First-principles data

[r2SCAN+D3(BJ)] SnMgO2 in P21/m: volume = 15.6 Å³ per atom